DFT results

formula	system	theory	remark	result
bixbyite-phase Y2O3(111) after hydroxylation, with 3.1 OH/nm² in bridging positions	C atom (in C6H6N; bonded to H and 2 C, and to Y of the surface; one of 2 alike) of the adsorbed product of the step OH* + aniline → NHPh* + H2O, adsorbed at a surface density of 0.52 × 10¹⁴ per cm²	r2SCAN ΔSCF on r2SCAN+rVV10 geometries	its lab check passed, but had no case like this; the product may have lower forms	C 1s binding energy (referenced to the vacuum level of the adsorbate-free surface, calibrated to one measured line) 288.33 eV
α-Al2O3 (0001) (hydroxylated, bridging OH: 15.3 nm⁻²)	C atom (bonded to 3 H and C; one of 3 alike) of intact adsorbed InEt3, adsorbed at a surface density of 0.73 × 10¹⁴ per cm²	PBEsol ΔSCF on r2SCAN+rVV10 geometries	its lab check passed, but had no case like this	C 1s binding energy (referenced to the vacuum level of the adsorbate-free surface, calibrated to one measured line) 288.92 eV
Mo(110)-(2×1) with 0.5 ML of O in threefold hollow sites	C atom (bonded to H and 2 C; one of 2 alike) of intact adsorbed (benzene)(1,3-cyclohexadiene)ruthenium, adsorbed at a surface density of 0.89 × 10¹⁴ per cm²	r2SCAN ΔSCF on r2SCAN+rVV10 geometries	its lab check passed, but had no case like this; partly dissociated, with a bond stretched by over 18%; at best metastable, as a reacted form is lower	C 1s core-level binding energy (CLBE, Fermi-level reference, aligned to one measured peak) 283.81 eV
SiO2 (amorphous, 4.1 surface OH per nm²)	C atom (in a molecule with no bond to the surface; bonded to 3 H and C) of intact adsorbed Si(nPr)Cl3, adsorbed at a surface density of 0.69 × 10¹⁴ per cm²	r2SCAN ΔSCF on r2SCAN+rVV10 geometries	its lab check passed, but had no case like this; one small patch, and a learned potential made the glass; the surface is metastable, as it has a lower form	C 1s binding energy (referenced to the vacuum level of the adsorbate-free surface, calibrated to one measured line) 289.49 eV
NiSi(010) (clean surface, Pnma indexing, b = shortest axis)	C atom (in C4H10Al; bonded to 2 H, C and Al, and to Ni of the surface) of reacted AlEt3 (split into C4H10Al (on Ni) and C2H5 (on Si)), adsorbed at a surface density of 0.89 × 10¹⁴ per cm²	RPBE ΔSCF on r2SCAN+rVV10 geometries	its lab check passed, but had no case like this; the thin slab distorts; the surface is metastable, as it has a lower form; other products may be lower	C 1s core-level binding energy (CLBE, Fermi-level reference, aligned to one measured peak) 283.74 eV
Ir(111)-(2×2)-O (θ = 1/4, fcc sites)	C atom (bonded to 3 H and O) of intact adsorbed MeOH, adsorbed at a surface density of 0.98 × 10¹⁴ per cm²	RPBE ΔSCF on r2SCAN+rVV10 geometries	-	C 1s core-level binding energy (CLBE, Fermi-level reference, aligned to one measured peak) 286.05 eV
Si(100)-(2×1), with one Cl on each dimer atom	C atom (in C3H6O; bonded to O and 2 C, and to Si of the surface) of reacted acetone (inserted into a surface Si-Si bond), coverage 0.85 per nm²	HSE06 ΔSCF on r2SCAN+rVV10 geometries	other products may be lower	C 1s binding energy (referenced to the vacuum level of the adsorbate-free surface, calibrated to one measured line) 291.22 eV
pristine W(110)	C atom (in C2H6Al; bonded to 3 H and Al, and to W of the surface) of the adsorbed product of the step AlMe3 → AlMe2* + Me*, adsorbed at a surface density of 0.88 × 10¹⁴ per cm²	r2SCAN ΔSCF on r2SCAN+rVV10 geometries	its lab check passed, but had no case like this; the product may have lower forms	C 1s core-level binding energy (CLBE, Fermi-level reference, aligned to one measured peak) 283.42 eV
O/TiN(111) (1 ML in bulk-continuation N sites, 1/3 of the O present as OH)	C atom (bonded to 3 H and C; one of 3 alike) of intact adsorbed AlEt3, adsorbed at a surface density of 1.08 × 10¹⁴ per cm²	PBEsol ΔSCF on r2SCAN+rVV10 geometries	its lab check passed, but had no case like this; an idealized termination; the hole is probably overscreened in this small cell	C 1s core-level binding energy (CLBE, Fermi-level reference, aligned to one measured peak) 284.57 eV
hydroxylated monoclinic HfO2(-111), with 2.3 terminal OH and 2.3 bridging OH per nm²	C atom (in C10H24MoN3; bonded to 3 H and C; 3.7 Å above the adsorbate-free surface's top heavy atom; one of 3 alike) of the adsorbed product of the step O-H* + Mo(NtBu)2(NMe2)2 → O-Mo(NtBu)2(NMe2)* + HNMe2, coverage 0.76 per nm²	HSE06 ΔSCF on r2SCAN+rVV10 geometries	its lab check passed, but had no case like this; the product may have lower forms	C 1s binding energy (referenced to the vacuum level of the adsorbate-free surface, calibrated to one measured line) 290.23 eV
gaseous ethylamine (EtNH2)	C atom (bonded to 3 H and C), free gas-phase molecule	r2SCAN ΔSCF on r2SCAN+rVV10 geometries	-	C 1s core ionization energy (vacuum-level reference, calibrated using one measured peak) 290.60 eV; C 1s BE shift from C with 4 bonded H neighbors in CH4 vapor -0.24 eV; initial-state component of the C 1s binding energy shift with respect to C coordinated by 4 H atoms in gaseous CH4 0.17 eV; screening contribution to the C 1s binding energy shift with respect to C bound to 4 H atoms in gaseous CH4 -0.41 eV
surface-hydroxylated m-ZrO2(-111) (4.5 OH_br/nm²)	C atom (in C4H9S; bonded to 2 H and 2 C; one of 2 alike) of reacted BuSH (split into C4H9S (on Zr) and H (on O)), adsorbed at a surface density of 0.75 × 10¹⁴ per cm²	r2SCAN ΔSCF on r2SCAN+rVV10 geometries	its lab check passed, but had no case like this; other products may be lower	C 1s binding energy (referenced to the vacuum level of the adsorbate-free surface, calibrated to one measured line) 289.15 eV